Simulation summary

Crystal  Symmetry  System  Method  Result
Ba7Ru2O12  P21212  -  r2SCAN meta-GGA  largest atomic moment 1.51 μB; magnetisation 0.00 T; lead of parallel spins over the best other order -7 meV per magnetic atom
InGeSe3  R-3, #148  -  r²SCAN+rVV10  density 5.52 g/cm³; energy above competing phases -44 meV/atom; cohesive energy 3.48 eV/atom
Ag2InGaTe4  I-4, #82  temperature: 300  Boltzmann equation in r²SCAN+rVV10  mean lattice thermal conductivity at 300 K by the Boltzmann equation in r2SCAN 1.47 W/(m K); lattice thermal conductivity in its worst direction at 300 K by the Boltzmann equation in r2SCAN 1.46 W/(m K); ratio of the best direction's lattice thermal conductivity to the worst's at 300 K by the Boltzmann equation in r2SCAN 1.02; mean width of the phonons, as a share of their frequency, at 300 K by the Boltzmann equation in r2SCAN 4.30 %; share of the lattice thermal conductivity that is tunnelling between modes at 300 K by the Boltzmann equation in r2SCAN 6.00 %
Ca2PtAg  Fm-3m, #225  -  r²SCAN+rVV10  energy of formation -0.61 eV/atom
LiZnCr(PO4)2  P3, #143  -  r²SCAN+U  energy above competing phases 40 meV/atom
ZnBeS2 (110) surface  Pna2_1, #33  -  r2SCAN meta-GGA  surface energy 0.55 J/m2
TiV2O7  P-1, #2  temperature: 300  r²SCAN+U  lattice thermal conductivity in its best direction at 300 K by the Boltzmann equation in r2SCAN+U 2.13 W/(m K); mean lattice thermal conductivity with one isotope of each element at 300 K by the Boltzmann equation in r2SCAN+U 1.71 W/(m K); share of the heat-carrying phonons' scattering that is by four-phonon collisions at 300 K by the Boltzmann equation in r2SCAN+U 36.9 %; free path beyond which half of the heat is carried at 300 K by the Boltzmann equation in r2SCAN+U 2.9 nm; lattice thermal conductivity along a at 300 K by the Boltzmann equation in r2SCAN+U 1.50 W/(m K); lattice thermal conductivity along b at 300 K by the Boltzmann equation in r2SCAN+U 1.46 W/(m K)
VRuB4  Pmmn, #59  spin-orbit: if heavy  phonons alone in r²SCAN, at 300 K  phonon-limited resistivity at 300 K in r2SCAN, with any correction for spin-orbit coupling 18.41 μΩ cm; mean free path of electrons at 300 K in r2SCAN, with any correction for spin-orbit coupling 8.4 nm